First-principles data

Task: estimate the r²SCAN result for BaMg3Al2Si2O10F2 [P-1].
Answer: net magnetic moment 0.00 μB/atom

Q: What does HSEsol give for Ga2Al7As9 [P6_3cm]?
A: The net magnetic moment is 0.00 μB/atom.

Q: What does r²SCAN give for HfPd5Pb2 [I4/mmm]?
A: The net magnetic moment is 0.00 μB/atom.

Task: estimate the r2SCAN+rVV10 result for Mg3SnTe2I4 [R-3m].
Answer: net magnetic moment 0.00 μB/atom

As measured, MgRh0.5Fe1.5O4 (alloy, spinel, Fd-3m) has a saturation moment per atom of 0.133 μB (polycrystal).
Task: estimate the r2SCAN+U result for Mg2Fe3RhO8 [R-3m].
Answer: net magnetic moment 0.00 μB/atom

Task: estimate the r²SCAN result for Ba7MgIr8F48 [P-1] (remark: the magnetic order is undecided).
Answer: net magnetic moment 0.12 μB/atom

Q: What does r²SCAN give for CoZrO4 [P2/c]?
A: The net magnetic moment is 0.00 μB/atom.

Q: What does r²SCAN give for LiBe2BO4 [I-4]?
A: The net magnetic moment is 0.00 μB/atom.

Task: estimate the B3LYP result for Sn12Ge11TeO48 [Cmmm].
Answer: net magnetic moment 0.00 μB/atom

Task: estimate the r²SCAN result for TaSiAs [Pnma].
Answer: net magnetic moment 0.00 μB/atom

Task: estimate the r²SCAN result for HfTa2O7 [Pnna].
Answer: net magnetic moment 0.00 μB/atom

Task: estimate the r2SCAN+rVV10 result for Hf2TaTe2 [I4/mmm].
Answer: net magnetic moment 0.00 μB/atom

Q: What does r²SCAN give for DyCuS2 [R-3m] (remark: 4f moments left out)?
A: The net magnetic moment is 0.00 μB/atom.

Task: estimate the r²SCAN result for Hf4TlC2Bi3 [P-3m1] (remark: the magnetic order is undecided).
Answer: net magnetic moment 0.07 μB/atom

Q: What does HSE06 give for LiCa7La16Sn8O48 [P-1]?
A: The net magnetic moment is 0.00 μB/atom.

Q: What does r²SCAN give for cubic gadolinium sesquioxide (remark: the magnetic order is undecided)?
A: The net magnetic moment is 0.00 μB/atom.

Task: estimate the HSEsol result for Cs16Ag7Bi8InBr48 [R3].
Answer: net magnetic moment 0.00 μB/atom

Task: estimate the r²SCAN result for Sc4ZrN5 [Immm].
Answer: net magnetic moment 0.00 μB/atom

Q: What does GGA-PBEsol give for KBaScWO6 [F-43m]?
A: The net magnetic moment is 0.00 μB/atom.

Q: What does r²SCAN give for BaSrTeO5 [Pnma]?
A: The net magnetic moment is 0.00 μB/atom.

Task: estimate the r²SCAN result for CsScF4 [P-62m].
Answer: net magnetic moment 0.00 μB/atom

Task: estimate the r2SCAN+rVV10 result for SnTe [Pnma].
Answer: net magnetic moment 0.00 μB/atom

Q: What does HSE06 give for NaBa3Cu2Se3F3 [Pmmn]?
A: The net magnetic moment is 0.00 μB/atom.

Q: What does GGA-PBEsol give for YZr8Al2Pb4N4 [Pm]?
A: The net magnetic moment is 0.00 μB/atom.